Calculated properties

Crystal; System; Functional; Mo atomic spin density
[MoO(H₃SiO₄)(OH)₂(H₂O)₂] in water; "distorted octahedral, doublet, ligand bound by 1 O, protonated at O ×3; ligand, in any protonation state: silicate"; ωB97M-V/SMD//B3LYP-D4 with no outer waters; 0.96